Calculated properties

TiW2Si6 (C222, orthorhombic) by r²SCAN -> field gradient Vzz (Ti) -2.82 ×10²¹ V/m², field gradient's asymmetry (Ti) 0.05, quadrupole coupling size (Ti) 16.8 MHz, highest NQR line (Ti) 3.61 MHz, field gradient Vzz (W) -7.62 ×10²¹ V/m², field gradient's asymmetry (W) 0.57
GdSeF (P4/nmm, tetragonal) by r²SCAN -> field gradient Vzz (Gd) 6.27 ×10²¹ V/m², field gradient's asymmetry (Gd) 0.00, quadrupole coupling size (Gd) 193 MHz, highest NQR line (Gd) 96.3 MHz, field gradient Vzz (Se) -4.60 ×10²¹ V/m², field gradient's asymmetry (Se) 0.00